DFT results

diamond cubic silicon, substitutional sulfur impurity complexed with a substitutional sulfur impurity (SSi–SSi), charge +1, spin 1/2, about D3d symmetry, nucleus: Si with 4 Si at 2.35 to 2.37 Å, 3.8 Å from the atom with the most spin, mean of 12 alike by PBEsol on HSE06 geometries (remark: probably depends on the cell's size; sensitive to the k-mesh; the isotropic part lacks core polarization) → isotropic ²⁹Si hyperfine coupling a -11.3 MHz, axial ²⁹Si hyperfine coupling b (A∥ = a + 2b) -0.46 MHz
α-cristobalite SiO2(101) surface with 4.9 single silanol groups per nm², gain peak (mostly the Si-O stretch of O bonded to Ge and Si) in the infrared difference spectrum (after less before, reacting groups only, field normal to the surface, 20 cm-1 line width) of the step Ge-O-H* + Hf(NMe2)4 → Ge-O-Hf(NMe2)3* + HNMe2 (earlier: GeCl4 binds at O-H and loses Cl as HCl, then H2O replaces the grafted group's Cl with OH, releasing HCl (three times)), lateral cell size 1.6 nm² by r²SCAN+rVV10 (remark: such values missed their lab check in r2SCAN+rVV10; the product may have lower forms) → harmonic wavenumber 1087 cm-1
a 3-atom Mn cluster on hydroxylated monoclinic HfO2(-111), with 2.3 terminal OH and 2.3 bridging OH per nm², lowest form found, unreacted with the surface by r²SCAN+rVV10 (remark: this method missed its lab check) → binding energy per atom against isolated adatoms (positive if bound) 0.47 eV, binding energy per atom against free atoms (positive if bound) 1.83 eV
amorphous phase of HfSiO4, reaction Hf-O + CH3OH → Hf-OCH3 + H-O of one molecule with one Hf-O bond, one bond chosen as representative, 2.02 Å long, coordination 6 O at the attacked Hf and 3 Hf at the leaving O, angles to the bond at that O 113° and 147° by r²SCAN+rVV10 (remark: barely checked against measurements; a learned potential made the glass; other bonds change too; probably about 0.2 eV too low, to judge by coupled cluster on molecules; the search is unsure in glasses with a metal; includes the molecule's move from another atom, where it may react more easily; the attacked bond doesn't fully break) → activation barrier (from the molecule's lowest state beside the bond) 0.79 eV